Simulation summary

| Crystal | Symmetry | Case | Method | Remark | Result |
|---|---|---|---|---|---|
| gaseous Mn(OH)(hfac)⁺ | - | quintet, cation of: (hexafluoroacetylacetonato)(hydroxo)manganese | ωB97X-D3(BJ) | - | zero-point energy 2.216 eV |
| NbN | P-6m2 | Bi on N's site | RPBE on r²SCAN geometries | not checked against measurements | solution energy (against bulk Bi and N2) 11.69 eV |
| amorphous ternary oxide containing indium and zinc in a mole ratio of 2 to 1 | - | O atom (neighbours In at 2.13 Å (which has 4 O), In at 2.14 Å (5 O), In at 2.19 Å (6 O), In at 2.23 Å (6 O); 3.53 Å from the defect) at an O vacancy holding one H (charge 0; as H on metal; the missing O was bonded to 2 In and 1 Zn; nearest metals In at 2.1 Å, In at 2.2 Å, Zn at 2.8 Å, In at 3.5 Å and Zn at 3.7 Å) | r2SCAN meta-GGA | not checked against measurements; a learned potential made the glass; it may ionize in a larger cell; this form is never the stable one in HSE06 | isotropic ¹⁷O hyperfine coupling -52.7 MHz; principal ¹⁷O hyperfine value (smallest in size) -42.3 MHz; principal ¹⁷O hyperfine value (middle in size) -42.5 MHz; principal ¹⁷O hyperfine value (largest in size) -73.4 MHz |
| amorphous Ga-Zn oxide (Ga:Zn = 2:1) | - | O atom (bonded to 1 Ga and 2 Zn; 2.66 Å from the defect) at an O vacancy with one H 3.5 Å away (charge -1; as H on metal; the missing O was bonded to 2 Ga and 1 Zn; the metals nearest to the vacant site are Ga at 1.3 Å, Ga at 1.8 Å, Zn at 2.1 Å, Ga at 3.2 Å and Ga at 3.5 Å) | r2SCAN meta-GGA | such values missed their lab check; a learned potential made the glass; metals trap two of the electrons | quadrupole coupling C_Q of ¹⁷O -5.42 MHz; field-gradient asymmetry η 0.81 |